First-principles data

Formula; Symmetry; Functional; Mean force-constant self-term for Cs [N/m]; Mean force-constant self-term for Mn [N/m]; Mean force-constant self-term for Cl [N/m]
rhombohedral cesium manganese chloride; #166; r2SCAN+U+rVV10; 25; 89; 56